## V_O with 2 added H near the a-ZrO₂/a-SiO₂ interface, depth in a-ZrO₂ = 0.3 Å, relative to interface 1
DFT-HSE06 results
remark: one site in one model; a lower structure may be missing; the passivant doesn't stay bonded at the defect; binding against interstitial H probably comes from the glass's unlike sites, not an attraction; a nearby site is lower; a lower state of another sort isn't counted; an unsure charge correction; not checked against measurements
binding energy (positive if bound) relative to 2 separate atoms of interstitial H 4.0 Å into the amorphous SiO2 (Fermi level at mid-gap of amorphous ZrO2): 1.23 eV